First-principles data

At the r2SCAN+rVV10 on r2SCAN geometries level, the recoil ejection of Br from the surface of H-terminated Si(100)-(2×1) (initially one H per dimer atom) with 3.4 H atoms per nm² replaced by Br (topmost Br, bonded to 1 surface Si atom, initial velocity along the outward normal, 1.18 nm² supercell, T = 0 K) (remark: the same calculation in r2SCAN missed its lab check on differences between elements' cohesive energies) shows a frozen-atom removal energy (to take neutral Br far away with every atom frozen) of 3.78 eV.